First-principles data

Crystal & Space group & Case & Functional & DOS near E$_{F}$ (about ±0.4 eV) [states/eV per atom] \\
\hline
La$_{8}$FeGa$_{2}$ & P$\bar{1}$ & La-site Ba (next to 4 Ga and 10 La), site fraction 1/24 & HSEsol & 0.686 \\